Simulation summary

Compound & Symmetry & Case & Functional & Remark & Result \\
\hline
Sn_i in amorphous Ta$_3$N$_5$ & - & total charge +4, E$_F$ halfway between the band edges, sample mean over cells with the metal at each cell's lowest-energy site & DD-PBE0 on r2SCAN geometries & not checked against measurements; a learned potential made the glass & insertion energy relative to an isolated Sn atom -4.35 eV \\
initially bare MgO(100), then modified (O replaced by 2 Cl: 0.7 per nm²) & - & recoil ejection of Cl from the surface, kick along the outward normal to the Cl atom, which has 2 Cl-Mg bonds to the surface and is outermost, 1.41 nm² cell at 0 K & r2SCAN molecular dynamics & not checked against measurements; it probably comes clear as an ion, and the cost of making it neutral is counted & estimated outward kinetic energy E$_k$ retained by the chlorine atom after ejection by a recoil of 5.393 eV 0.20 eV \\
gas-phase abstraction reaction of SiH(CH$_3$)$_3$ with NH$_2$ to give SiH(CH$_2$)(CH$_3$)$_2$ and NH$_3$ & - & - & ωB97X-D3(BJ) & - & entropy of the doublet transition state relative to the separated reactants at 298 K and 1 bar -129.0 J/(mol K); zero-point energy correction to the activation enthalpy from separated reactants (doublet pathway) -2.5 kJ/mol \\
monoclinic InGaZnO$_4$ & #10 & Li–F complex (Li$_{Zn}$–F$_{O}$), with an ordered cation distribution, O site with local environment 3 In + 1 Zn, mean neighbour distance 2.12 Å, net spin moment 1 μB when the charge is +1 and 0 μB when it is 0, in a metastable geometry when it is +1 & DFT-HSE06 & from an extrapolated curve; such values missed their lab check & Franck–Condon energy E$_{FC}$ in final charge state +1, from the ground-state geometry of initial charge state 0 0.88 eV; Huang–Rhys factor in charge state +1, starting from the geometry of charge state 0 26 \\
C on O's site with added H near the interface of amorphous Al2O3 on amorphous In3GaZn2O8 & - & 5.3 Å into the amorphous In3GaZn2O8 from interface 1 & TASK & one site in one model; one charge is only metastable; the passivant doesn't stay bonded at the defect; includes a wider rearrangement of the stack; an unsure charge correction; its depth differs with its charge; the same calculation in HSE06 missed its lab check & (+5/+4) charge transition level above the a-In$_3$GaZn$_2$O$_8$ VBM 5.98 eV \\
SiH$_3$Cl* dissociation to SiH$_3$* + Cl* on the (111) face of Si-terminated CoSi$_2$ carrying 1.8 PF$_3$ per nm² & - & surface cell area 1.12 nm² & rev-vdW-DF2 & this method missed its lab check on clean surfaces' barriers & activation energy from the adsorbed reactant 0.72 eV; reverse barrier referenced to the products adsorbed separately 1.33 eV; saddle-point energy with respect to the gaseous reactant 0.37 eV; E$_{TS}$(covered) − E$_{TS}$(clean), both relative to the gas phase -0.09 eV \\
H-Ge(111) surface with each top Ge atom singly terminated & - & etch step (*Ge)GeF3 + HF(g) + NH3(g) → *GeH + GeF4(g) + NH3(g) (HF breaking the last Ge-Ge back bond, with NH3 as the proton's relay; once the site has reacted with 2 HF), 1.25 nm² surface cell & r2SCAN+rVV10 & may include the relief of strain in an etched pit & final-state length of the newly formed Ge–H bond 1.53 angstrom \\
amorphous In-Ga-Zn oxide (In:Ga:Zn = 1:4:1) & - & In atom (bonded to 5 O; 3.79 Å from the defect) at interstitial H (charge +1; as a hydroxyl; nearest metals Ga at 2.3 Å, Ga at 2.4 Å, Ga at 2.7 Å, Ga at 3.0 Å and Ga at 3.0 Å) & DFT-r2SCAN & not checked against measurements; a learned potential made the glass; without the cell's charged background, about 0.2 eV higher per unit of positive charge; with the core hole its sign may differ & initial-state In 1s core-level binding energy shift relative to the In average in the defect-free film -0.12 eV; In 1s BE shift (initial state only, same atom, defective minus pristine) 0.01 eV \\
the reaction Al(N(CH3)2)3* + RuCl4* → Al(N(CH3)2)3Cl* + RuCl3* on Al/Ru-terminated RuAl(110) & - & - & r2SCAN+rVV10//rev-vdW-DF2 & the same calculation in rev-vdW-DF2 missed its lab check; the slab's lower magnetic state isn't used; further bonds break past the saddle & reaction barrier referenced to the separately adsorbed reactants 1.21 eV \\
clean Si(001)-(2×1) surface & - & band of the wag of GeH2 bonded to C and Si (mixed with the rock of CH3 bonded to Ge; one mode per cell) at the reacting site after the step GeH3CH3(g) → GeH2CH3* + H* (at the two atoms of one dimer (bare Si and bare Si)), cell area 2.4 nm² & DFT-PBEsol & not checked against measurements; the product may have lower forms & IR intensity per cell from the dynamic dipole normal to the surface 15 km/mol \\
zinc-blende InP & F-43m & interstitial Au, charge +1 & DFT-r2SCAN & - & distance between Au and its 3 nearest P neighbours 2.51 angstrom; Au–P stretching force constant for the 3 nearest P neighbors 3.1 eV/Å²; distance between Au and its 3 nearest In neighbours 2.76 angstrom; Au–In stretching force constant for the 3 nearest In neighbors 3.7 eV/Å² \\
Cl-terminated Si$_{0.5}$Ge$_{0.5}$(100)-(2×1) surface with one Cl per dimer atom & - & etch step (*Ge)(*Si)(*SiCl)GeCl + Cl(g) → (*Ge)(*SiCl)GeCl2 + *Si• (Cl• breaking the Ge-Si back bond, from the Ge side), at a site where one Ge atom starts bonded to Cl at 2.16, Si at 2.41, Si at 2.47, Ge at 2.44 Å, 1.22 nm² cell & r2SCAN+rVV10 & one random arrangement of the alloy; other bonds change too; the saddle may be that of another motion; without the halogen atom's spin-orbit coupling & ΔZPE of the transition state relative to the separated reactants 0.01 eV \\
substitutional scandium (Sc_Hf) near the interface in an amorphous HfO$_2$-on-InGaZn$_4$O$_7$ stack, both layers amorphous & - & within a-HfO$_2$, 0.7 Å beyond interface 1, first shell of 5 O & TASK & one site in one model; shallow levels aren't counted & stable charge state at the VBM of amorphous InGaZn$_4$O$_7$ 1 e; charge state of lowest formation energy at the conduction band minimum of amorphous InGaZn$_4$O$_7$ -1 e \\
short-circuited TaN(111)/Hf$_{0.5}$Zr$_{0.5}$O$_2$(100)/TaN(111) heterostructure with Ta-terminated TaN and with Hf$_{0.5}$Zr$_{0.5}$O$_2$ in the tetragonal P42/nmc phase & - & 8 cation planes thick, ordered alloy, clamped to the polar phase's lattice, pseudocubic indices, fourfold axis in the plane along the polar phase's long axis, rock-salt TaN strained to fit the film, abrupt single-domain model & PBEsol with a finer k-mesh on r2SCAN+rVV10 geometries & the same calculation in HSE06 missed its lab check; some inner layers became distorted; an electrode reconstructed; rough, as the potential in the film isn't linear & two-interface average electron barrier Φ$_e$ 0.40 eV; hole injection barrier averaged over the top and bottom electrodes 3.72 eV \\
clean copper (100) surface & - & ordered monolayer of the phosphonic acid C11H26NO3P (R-PO(OH)2 → RPO3H* + ½ H2, R = 11-aminoundecyl), coverage 5.26 molecules nm⁻², 2 per surface cell & optB88-vdW on rev-vdW-DF2 geometries & this kind of calculation missed its lab check; such changes were mostly too negative; noisy by about 0.05 eV; a proton has passed between the heads, so the equation gives their average form & WF shift vs. uncoated substrate -0.92 eV \\
amorphous In-Ga-Zn oxide (In:Ga:Zn = 1:3:2) & - & O atom (neighbours Ga at 1.93 Å (which has 5 O), Ga at 1.99 Å (5 O), Ga at 2.03 Å (4 O), In at 2.28 Å (5 O); 2.35 Å from the defect) at an O vacancy (charge 0; the missing O was bonded to 1 In and 2 Ga; nearest metals Ga at 1.6 Å, Ga at 1.8 Å, In at 2.5 Å, Ga at 3.0 Å and Zn at 3.2 Å), 1 eV broadening, energy scale calibrated to ZnO's measured peak & r2SCAN with half a core hole & such values missed their lab check; a learned potential made the glass & O K-edge XANES onset energy at σ = 0.25 Mb 531.94 eV; centroid energy of the O K-edge absorption spectrum between 528 and 548 eV 539.27 eV; O K-edge NEXAFS peak position (1st of 2) 534.5 eV; O K-edge NEXAFS peak energy (2nd peak out of 2) 543.5 eV \\